Computed values

Within PBE, Pd2IrMn3 (P2/m) is found to have a volume of 14.2 Å³/atom.